formula  symmetry  system  method  remark  electron work function [eV]
PdGeBi (100) surface  C2/m  8.8 Å slab  HSE06  -  4.3
Mn5Ge (100) surface  Cmmm  7.4 Å slab  r2SCAN  doubtful  4.6
YNi4GaAl2 (11-20) surface  R-3m  4.0 Å slab  r2SCAN  -  4.3
MgScHf  -  (100) film, about 8 Å thick  mBEEF  -  3.3
BaLaAu4  I-4m2  (100) surface, 4.2 Å film  PBEsol  -  3.3
Nb2Al3 (100) surface  C2/m  6.9 Å slab  LDA  -  4.0
La2C2O  -  (010)-oriented film, thickness: approx. 9 Å, indexing: ordered cell, substitution: N for outermost C  r2SCAN  -  1.6
Hf4CuGa (101) surface  P4/mcc  4.0 Å slab  optB88-vdW  -  3.9
Sr4ZnIn  P4/mmm  (110) surface, 11.2 Å film  HSE06  -  2.7
VNi5  Cmmm  (100) surface, 7.0 Å film  HSE06  -  4.7
MoCo3Si5 (11-20) surface  P3m1  7.5 Å slab  PBEsol  doubtful: the k-mesh, or the interpolation on it, may be too coarse  4.9
Zr2Ni3Sn2 (11-20) surface  R3m  10.9 Å slab  r²SCAN+rVV10  -  4.2
RhCo2Ni2Al5 (101) surface  P4/mmm  5.6 Å slab  HSE06  doubtful  4.1
Zr2Ti3Si4 (010) surface  P2_1/c  13.5 Å slab  r²SCAN+SOC  -  3.2
Mg3Ag3Zn2 (100) surface  Immm  6.7 Å slab  HSE06  -  3.4
PtAgCu2 (110) surface  P4/mmm  7.9 Å slab  LDA  doubtful  5.2